Simulation summary

VF4 (vanadium(IV) fluoride) (P21/c, monoclinic), spins antiparallel between neighbouring (001) planes; HSE06+D3(BJ); calculated smallest direct gap 4.018 eV; largest spin moment on one atom 0.988 μB
TaGe (P63/mmc, hexagonal); HSE06 (remark: doubtful: it includes the strain energy of another functional's geometry); energy relative to the P213 structure 219.2 meV/atom
titanite-type CaGe2O5 (C2/c, monoclinic), at 4 GPa; r2SCAN; hole mass (harmonic mean over directions) 2.613 m_e; median energy of the optical transitions 10.87 eV
NiAs-type scandium monotelluride (P63/mmc, hexagonal); PBEsol; volume 24.5 Å³/atom